Formula & Symmetry & Method & Result \\
\hline
Ca3Ag2Ge & P-3m1 & r²SCAN & E_f -0.45 eV per atom \\
Ba2Pd5Sn4 & Fmmm & r²SCAN & Fermi-level density of states g(EF) in the presence of SOC 0.59 per eV per atom \\